DFT results

| Formula | Symmetry | Theory | B0 [GPa] |
|---|---|---|---|
| Br2 Sn1 | P-3m1, #164 | LDA | 21 |
| SnCO4 | I-4 | MACE-MPA-0+D3(BJ) (machine-learned potential) | 36 |
| Mg4 Se5 Zn1 | C2/m, #12 | MACE-MPA-0 (machine-learned potential) | 63 |
| GaH2F | P4/mmm | PW91 | 63 |